Calculated properties

compound & symmetry & system & method & remark & result \\
\hline
wurtzite SiGe & P63mc & - & PBE0 & - & calculated direct band gap 1.837 eV \\
WC-type MoN & P-6m2 & -1% uniaxial strain along [1-100] & GGA-PBEsol & - & D(E) averaged from about 0.2 eV below to about 0.2 eV above EF 0.530 states/eV per atom; mean magnitude of the group velocity on the Fermi surface 6.442 10⁵ m/s; E_strained − E_unstrained 1.756 meV per atom; σ_uniaxial (tensile > 0) -5.671 GPa \\
SrCoPO2 & P4/mmm & - & GGA-PBEsol & - & crystal density 5.084 g cm⁻³; mean NN distance 2.211 angstrom; a 4.077 angstrom; lattice parameter c 4.117 angstrom; average distance from the P site to its 2 nearest neighbors 2.058 angstrom \\
Al2Ga2P3As & Pm & at 1.5 GPa & GW (G0W0 from PBE) & - & calculated direct band gap 2.144 eV \\
NbNiSi & #216 & - & PET-OMat-S (machine-learned potential) & - & lowest ω_opt(Γ) (< 0 if imaginary) 245.8 1/cm \\
Cu2InGaSe4 & #82 & (001) in-plane biaxial strain of +2% & GGA-PBE & - & out-of-plane strain ε⊥ for the (001) orientation -2.407 % \\
ZnPbSe2 & #99 & - & WC & - & D(E) averaged from about 0.2 eV below to about 0.2 eV above EF 0.244 states/eV per atom; mean magnitude of the group velocity on the Fermi surface 5.774 10⁵ m/s \\
Mo3O & #163 & under 4.5 GPa pressure & MS2 & - & D(E) averaged from about 0.4 eV below to about 0.4 eV above EF 0.772 states/eV per atom \\
Zr3GeO8 & #115 & - & GGA-PBEsol & - & crystal density 6.031 g cm⁻³; mean NN distance 2.013 angstrom; a 3.522 angstrom; lattice parameter c 10.53 angstrom; average distance from the Ge site to its 4 nearest neighbors 1.969 angstrom \\
Mn3Ge & Pm-3m & - & LDA & - & cell volume per atom 11.3 Å3/atom \\
Mg3Sb2 & P-3m1 & +1.6% uniaxial strain along [0001] & GGA-PBEsol & without LO-TO splitting & highest-frequency Γ mode without LO–TO splitting 243 1/cm \\
CdTe & - & -3% equibiaxial strain in (001), other strain components zero & GGA-PBEsol & - & lowest ω_opt(Γ) (< 0 if imaginary) 156.8 1/cm \\